First-principles data

We ran r2SCAN on a free-standing 1.14 nm thick (001) film of TaP (I41md) (8 atomic layers, unlike faces with the top one Ta-terminated, with 9 F atoms/nm² adsorbed in an ordered layer on the top face) and found that its height of F above the film's highest atom is 1.43 Å and its shortest distance from adsorbed F to Ta is 2.20 Å.
When an unsupported (110) film with a thickness of 3.11 nm, made of copper dialuminide (I4/mcm) (atomic layers: 29, termination: Al on both faces, as-cut spacing to next Al layer: 1.35 Å, adsorbate: ordered F on top face, coverage: 4.9 atoms/nm²) is calculated with r2SCAN, the height of F above the film's highest atom is 1.11 Å and the shortest distance from adsorbed F to Al is 1.85 Å.